{"formula": "Li2Ag2SiTe4", "sg": "I-42m", "xc": "r2SCAN", "magnetization M [μB/atom]": 0.0}
{"formula": "Na2C2O4", "sg": "P-1", "xc": "HSE06", "calculated bandgap [eV]": 5.2}